The (110) face of orthorhombic cobalt chromium phosphide CoCrP2 in #26 (8.2 Å thick film) was studied in PBEsol+DMFT, where its calculated E_gap equals 0.0 eV.
Neutral Vac_Cl in tetragonal ReOCl4 in #79 (calculated in a cell of 30 atoms) was studied in r2SCAN+rVV10, where its net spin magnetisation per cell equals 6 Bohr magnetons.
Within r2SCAN+D3(BJ), orthorhombic Ca-Pd-In compound CaPdIn4 in #63 is found to have a density of electronic states g(E) within roughly 0.4 eV on either side of the Fermi level of 0.334 states/eV per atom.
Within PET-OMat-S (machine-learned potential), tetragonal Mg-Zr-Co compound MgZr3Co2 in #123 is found to have a softest optical mode frequency at q = 0 (negative if unstable) of 54.66 1/cm.
Si substituting for P (site 4 of 4) in In3Al3P4As2 in P3m1 (1 in 12) was studied in DFT-PBEsol, where its calculated width of the largest electronic gap close to E_F equals 0.767 eV and its calculated E_LUMO − E_HOMO equals 0.000 eV.
The (001) surface of BaTiO3 in C2/m (6.0 Å film) was studied in DFT-r2SCAN, where its electron affinity (EA) equals 1.7 eV. Measurements on BaTiO3 (phase not stated) find an electron affinity of 3.82 eV (conduction band minimum relative to vacuum).
Within DFT-HSE06, trigonal Cd4Mg2S3Se3 in #156 is found to have a calculated width of the largest electronic gap close to E_F of 2.046 eV and a calculated E_LUMO − E_HOMO of 2.046 eV.
Within DFT-PBEsol, a (100) film of CoSn2 (about 13 Å thick, with Sc for the outermost Sn) is found to have an electron work function of 2.7 eV.
Neutral Vac_Mo (site 3 of 4) in tetragonal Ti-Mo compound TiMo7 in #123 (supercell of 32 atoms, under molybdenum-rich conditions) was studied in DFT-r2SCAN, where its ΔE_f equals 4.0 eV.
Within DFT-PBEsol, Co3IrAl4 in Im-3m is found to have a mean atomic volume of 12 A^3/atom.
Within HSE06+D3(BJ), a freestanding sheet of monoclinic Bi2Sb4SeTe8 in #12 (2 ML) is found to have an electron effective mass m* of 0.10 m₀.
Within mBEEF, triclinic GaAlBe2Si2N6 in #1 is found to have a calculated E_gap of 5.3 eV.
Within DFT-HSE06, neutral Vac_As (site 8 of 8) in triclinic indium gallium arsenide In3Ga5As8 in #1 (32 atoms per supercell, pure elements as reference) (remark: doubtful: it includes the strain energy of another functional's geometry) is found to have a ΔE_f of 3.2 eV.
Within PBEsol+SOC, the (110) surface of NbMnRuIr in F-43m (4.4 Å film) is found to have a density of electronic states g(E) within roughly 0.2 eV on either side of the Fermi level of 1.041 states/eV per atom, a largest local magnetic moment (spin contribution) of 3.523 Bohr magnetons and a max. abs. orbital moment on a single atom of 0.020 Bohr magnetons.
monoclinic Cu3La3Mg3As2P4 in #8 was studied in PET-MAD-S 1.6 (machine-learned potential), where its enthalpy of formation equals -1.0 eV/atom.
The (100) face of tetragonal Zr-Mn-Pt compound ZrMnPt2 in #139 (12.0 Å thick film) was studied in DFT-HSE06, where its calculated E_gap equals 0.0 eV.
Within DFT-r2SCAN, the (001) face of scheelite-type MoCaO4 (8.5 Å thick film) is found to have an ionisation energy of 7.7 eV.
Within HSEsol, the (11-20) face of rhombohedral yttrium rhodium aluminum germanide YRhAl4Ge2 in #166 (4.1 Å thick film) is found to have an electron work function of 4.0 eV.
trigonal Hf-Ta-Zr compound HfTaZr in #156 was studied in DFT (LDA), where its reflectance (589 nm) equals 59.27 %, its refractive index n (λ = 589 nm) equals 2.437, its k at 589 nm equals 3.482, its refractive index n (λ = 193 nm) equals 1.136 and its k at 193 nm equals 2.558.
Sn_P (site 4 of 4) in monoclinic Al2InBP4 in #6 (1-in-16 replacement) was studied in DFT (LDA) (remark: doubtful: it includes the strain energy of another functional's geometry), where its substitution energy equals 0.7 eV.
A freestanding sheet of 2H-WTe2 (4 ML) was studied in r2SCAN+rVV10, where its calculated minimum vertical band gap equals 1.083 eV.
NaCl-type YTe was studied in rev-vdW-DF2, where its calculated E_gap equals 0.0 eV. Experimentally, YTe (Fm-3m) has a band gap of 0 eV (a metal, no gap).
Within DFT-r2SCAN, the (010) face of orthorhombic TaSi2C3 in #36 (8.5 Å thick film) is found to have an avg. NN distance r_NN of 1.866 Å, a film thickness t from the outermost nuclear positions of 6.559 Å and a shortest interatomic distance of 1.767 Å.
Within optB88-vdW, a film, in (11-20) orientation, of tungsten carbide W2C (film thickness ~10 Å) is found to have a density of electronic states g(E) within roughly 0.2 eV on either side of the Fermi level of 0.633 states/eV per atom.